formula  symmetry  system  theory  remark  result  experiment
C40 WSi₂  -  (0001)-oriented surface, t_film = 6.6 Å  PBEsol  -  work function Φ 4.4 eV  WSi2 (I4/mmm): work function 4.62 eV
TiVS4  P2/m  -  PBE+D3(BJ)  doubtful  net magnetic moment μ 0.1 μ_B/atom  -
MgCdZnO₃  Imm2  (100)-oriented surface, t_film = 8.3 Å  PBEsol  -  computed direct gap Eg,dir 1.001 eV  -
KAlF₄  -  (100) surface slab, ca. 7 Å thick, in the ordered crystal's own setting, outermost F sites occupied by Br  PBE+D4  -  computed energy gap 4.4 eV  -
TiMoCo  Ima2  (010)-oriented surface, t_film = 11.7 Å  PET-OMAD-S (machine-learned potential)  -  surface energy per unit area 2.7 J/m²  -
Zr₃RhCu₂  Cmmm  (100)-oriented surface, t_film = 6.8 Å  PET-OMAD-S (machine-learned potential)  -  surface energy per unit area 1.6 J/m²  -
CrFeSb₂  P3̄m1  (101̄0)-oriented surface, t_film = 13.6 Å  PBEsol  -  average nearest-neighbor distance 2.564 Å; vertical distance between the film's topmost and bottommost nuclei 12.47 Å; minimum distance between any two atoms 2.530 Å  -
CsSrCl₃  Cmcm  -  HSE06@PBE  -  computed energy gap 6.8 eV  -
ordered ZnTe₀.₂₅Se₀.₇₅  P4̄3m  neutral Te on the Se site (TeSe), cell size N_atoms = 32  HSE06@PBE  -  computed widest band gap in the vicinity of the Fermi level 1.830 eV; computed energy gap between occupied and unoccupied states 1.830 eV  -
Al₂GaP₂As  P3m1  (112̄0)-oriented surface, t_film = 5.9 Å  PBEsol  -  computed energy gap 0.3 eV  -
YInGaAlN₄  Cm  -  GW (G₀W₀@PBE)  -  computed energy gap 2.1 eV  -
NbW3TeS3Se4  -  sheet  r2SCAN  -  formation energy from the elements -0.7 eV per atom  -
Ti₂Cu₁₂AlNi  Fmm2  -  LDA  -  density of states within about 0.4 eV of the Fermi energy 0.590 states/eV per atom  -
LiSr₂Ge₃  Pnnm  (010)-oriented surface, t_film = 11.7 Å  PBEsol  -  surface energy per unit area 0.4 J/m²  -
Hf₂Ti₂CN₃  R3m  neutral vacancy on the Hf sublattice (VHf) (next to 6 N), pure-element reservoirs, 32-atom supercell  PBEsol  -  defect formation enthalpy ΔHf 3.6 eV  -
ordered AlP₀.₅Sb₀.₅  P4̄m2  -  mBJ  -  computed widest band gap in the vicinity of the Fermi level 1.303 eV; computed energy gap between occupied and unoccupied states 1.303 eV  -
Ru₂SnSeS₂  Pc  -  PBEsol  -  formation energy from the elements -0.4 eV per atom  -
ordered In₀.₄Al₀.₆As  Imm2  -  PET-OMAD-S+D3(BJ) (machine-learned potential)  -  volume 24 A^3/atom  -
ordered Sn₀.₂₅Si₀.₇₅  Fmm2  -  r2SCAN  -  volume 25 A^3/atom  -
Li₂ZrTeO₆  R3  Pb dopant on a Li site (PbLi) (site 2 of 2), 25% Pb-doped  r²SCANh  doubtful  total magnetization of the cell 0.998 μ_B  -
ordered Cd₀.₂₅Zn₀.₇₅O  P3m1  Al dopant on a Zn site (AlZn) (site 2 of 3), 8.33% Al-doped  LDA  -  computed energy gap between occupied and unoccupied states 0.000 eV  -
ordered Si₀.₅Ge₁.₅N₂O  P1  -  WC  -  CBM effective mass 0.38 m₀  -
TaWTe₄  P6̄m2  Sb dopant on a Te site (SbTe) (next to 3 Ta), 25% Sb-doped  revTPSS  doubtful: the average over energy may be far from the value at the Fermi level itself, and can even change the other way  density of states within about 0.4 eV of the Fermi energy 0.428 states/eV per atom  -
NaSnP  P6₃mc  (112̄0)-oriented surface, t_film = 7.7 Å  LDA  -  conduction band minimum below the vacuum level 2.9 eV  -
MnBi2S2Te2  R3m  -  rev-vdW-DF2  -  unit cell dimension a 4.109 Å; c-axis length 39.08 Å  -
Nb₂Cr₂CN  P4mm  W dopant on a Nb site (WNb) (next to 4 C and 1 N), sublattice concentration 1/8  r2SCAN  -  unit cell dimension a 3.032 Å; c-axis length 7.312 Å; ⟨dNN⟩ (dopant site, 5-fold coordination) 2.179 Å; change in average atomic volume -0.766 %  -
ScGaO₃  R3c  neutral vacancy on the Sc sublattice (VSc), pure-element reservoirs, 40-atom supercell  LDA  doubtful: it includes the strain energy of another functional's geometry  defect formation enthalpy ΔHf 14.2 eV  -
TaNb  Cmmm  (010) surface, 4.6 Å film  PET-MAD-S 1.6 (machine-learned potential)  -  surface energy per unit area 2.4 J/m²  -
CaPbTe₂  -  (112̄0) surface slab, ~9 Å thick ({110} of the parent cubic lattice), outermost Te replaced by S  LDA  -  VBM depth below vacuum 4.7 eV  -
ThB₁₂  Fm3̄m  -  r2SCAN  -  volume 8 A^3/atom  -
W₂MoGe₂Si₄  Cm  Ga dopant on a Ge site (GaGe) (next to 1 Mo, 5 Si and 4 W), sublattice concentration 1/6  PBE  -  unit cell dimension a 12.66 Å; cell parameter along the b axis 3.260 Å; c-axis length 8.031 Å; ⟨dNN⟩ (dopant site, 10-fold coordination) 2.688 Å; change in average atomic volume 0.029 %  -
β-Co  -  (111)-oriented surface, t_film = 10.0 Å  LDA  -  density of states within about 0.2 eV of the Fermi energy 1.180 states/eV per atom; spin polarization near the Fermi level -71.23 %; max. atomic spin moment ms 1.684 μ_B  -